| compound | space group | case | theory | result |
|---|---|---|---|---|
| SrNi2Al | R-3m | - | HSE06 | calculated E_gap 0.00 eV |
| FeSi-type RuSi | P213 | -3% uniaxial strain along [001] | r²SCAN | lowest q = 0 optical phonon frequency ν_opt (minus sign if imaginary) 165.6 cm-1 |
| Ti6PtPd | Pm-3 | - | r²SCAN | room-temperature resistivity 86.7 uOhm cm |
| BeCdSn2Sb4 | I-42m | - | HSE06 | mean atomic volume 31.1 A^3/atom |
| Ga2AlB2P5 | R3m | - | PBEsol | lowest q = 0 optical phonon frequency ν_opt (minus sign if imaginary) 62.43 cm-1 |
| Sb4O7 | P-1 | on the lattice of Bi4O7 | PBEsol | lowest q = 0 optical phonon frequency ν_opt (minus sign if imaginary) 27.65 cm-1; direction-averaged optical dielectric constant 5.687; long-wavelength index of refraction (isotropic average) 2.385 |
| Hf2Zr2P | P-3m1 | - | HSE06 | lowest q = 0 optical phonon frequency ν_opt (minus sign if imaginary) 75.31 cm-1 |
| Bi2CrAlO6 | R3 | at the lattice parameters of Bi2CrGaO6 | AM05 | calculated E_gap 1.07 eV |
| HfTiRu2 | Fm-3m | under biaxial strain of +2.4% in the (001) plane, other dimensions fixed | PBEsol | electronic density of states near the Fermi level (within about 0.2 eV) 0.227 states/eV per atom; strain energy 28.07 meV/atom; mean in-plane stress σ∥ (positive = tensile) 11.59 GPa |
| CdMg2S3 | P3m1 | - | MACE-MPA-0 (machine-learned potential) | mean atomic volume 24.2 A^3/atom |
| ZnMgPtSb | F-43m | - | LDA | calculated E_gap 0.00 eV |
| ScRh2Si2 | I4/mmm | - | PBEsol+DMFT | largest paramagnetic-state d-shell local moment at long times 0.038 μB; maximum equal-time d-shell moment 1.164 μB; quasiparticle mass enhancement factor m*/mb 1.035 |